{"formula": "sublimation Ag3(C8H10F3N2)3(s) → Ag3(C8H10F3N2)3(g) (C8H10F3N2 has SMILES CC(C)(C)c1cc(C(F)(F)F)[n-]n1)", "case": "crystalline molecular solid, P21/c, 4 formula units per primitive unit cell, crystallographic disorder removed in the model", "xc": "r²SCAN-D4//rev-vdW-DF2", "remark": "the same calculation in rev-vdW-DF2 missed its lab check on differences between like compounds", "electronic energy change on sublimation (no vibrational terms) [kJ mol⁻¹]": 176.6, "approximate solid-to-gas enthalpy change at 298 K (static energy change − 2RT) [kJ mol⁻¹]": 171.6, "static sublimation energy (D4 dispersion term only) [kJ mol⁻¹]": 128.2}
{"formula": "VN", "sg": "P-6m2", "case": "Os on N's site", "xc": "DFT (r2SCAN)", "q_Bader(Os) [e]": -0.66, "Os magnetic moment [μ_B]": 0.04, "Ω_rel [Å³]": 17.1, "shortest osmium-vanadium distance [angstrom]": 2.17, "shortest osmium-nitrogen distance [angstrom]": 2.23}